First-principles data

Formula & Symmetry & Case & Theory & Remark & Result \\
\hline
monoclinic Y$_2$HfZrO$_7$ & Cm & lattice fixed to that of Y$_2$HfGeO$_7$ & HSE & - & calculated band gap 5.88 eV \\
WPdGe2 & P21 & - & PET-OMat-S (machine-learned potential) & - & energy of formation -0.07 eV per atom \\
In3AlPAs3 & Pm & - & GGA-PBEsol & - & lattice constant a 5.926 Å; lattice constant b 4.194 Å; lattice constant c 8.381 Å; density 5.000 g/cm³; mean distance to the nearest neighbour 2.508 Å; β of the conventional cell 90.09 ° \\
tetragonal ScZnTlC$_2$ & P-4m2 & - & GGA-PBE & - & energy of formation 0.68 eV per atom \\
hexagonal cobalt arsenide & P6$_3$/mmc & - & WC & - & density of states within about 0.2 eV of the Fermi level 0.621 states/eV per atom; mean Fermi velocity 4.900 10⁵ m/s \\
hexagonal Au$_4$InBi & P-6m2 & at 8 GPa & GGA-PBE & - & lattice constant a 4.876 Å; lattice constant c 5.775 Å; density 15.53 g/cm³; mean distance to the nearest neighbour 2.816 Å; mean distance from the Au site to its first shell of neighbours 3.002 Å \\
orthorhombic Ce$_4$AuZnCu$_2$ & Pmmm & - & PW91 & - & density of states within about 0.2 eV of the Fermi level 2.278 states/eV per atom \\
HInO2 & Pmn21 & - & GGA-PBE & doubtful & hole mass (harmonic mean over directions) 0.996 m_e \\
hexagonal TiMo$_3$S$_8$ & P-6m2 & -3% (0001) biaxial strain, out-of-plane dimension fixed & PBE+D3(BJ) & - & energy relative to the unstrained cell 28.78 meV/atom; mean in-plane stress, positive in tension -9.022 GPa \\
orthorhombic PdNiSi$_2$ & Pmc2$_1$ & - & GGA-PBE & - & energy of formation -0.51 eV per atom \\
WSeTe & P-6m2 & -0.75% biaxial strain in the (0001) plane & rev-vdW-DF2 & - & volume 23.4 Å³ per atom \\
hexagonal nickel titanium & P-6m2 & - & WC & - & density of states within about 0.2 eV of the Fermi level 1.459 states/eV per atom; mean Fermi velocity 1.982 10⁵ m/s \\